PtCo2Ni2Al5 (Cm)
functional: r²SCAN
density of states within about 0.4 eV of the Fermi level: 0.281 states/eV per atom
spin polarisation near the Fermi level: -3.11 %
largest spin moment on one atom: 1.310 μB

trigonal WCr$_3$Al$_2$C$_2$ (11$\bar{2}$0) (P3m1), thickness t = 4.3 Å
functional: PET-OMat-S (machine-learned potential)
surface energy: 2.60 J/m2

monoclinic InGa$_5$P$_6$ (P2), neutral Ga vacancy (V$_{Ga}$) (site 1 of 3), 24 atoms per supercell
functional: r²SCAN
mean outward shift of the defect site's first shell of neighbours: -0.061 Å
largest shift of a host atom: 0.109 Å

tetragonal ZnBr$_2$ (P4$_2$/nmc), Cu dopant on a Zn site (Cu$_{Zn}$), 1 of 8 replaced
functional: r²SCAN+D3(BJ)
lattice constant a: 3.822 Å
lattice constant c: 11.54 Å
mean distance from the doped site to its 4 nearest neighbours: 2.397 Å
change in volume per atom: -0.872 %